Simulation summary

AuAl2 (No. 225), interstitial bromine atom, most stable site, Br next to 4 Al and 1 Au, host Au displaced off the lattice sites, Br taken from HBr with release of H2 / RPBE on rescaled r2SCAN geometries (remark: not checked against measurements; the lowest interstitial has a host atom off its site, which may take a high barrier to reach; in the undisturbed crystal it would dissolve less, bind to vacancies much more strongly and perhaps move faster) / dissolution energy neglecting zero-point vibrations 3.65 eV / solution energy E_sol with r²SCAN ZPE 3.64 eV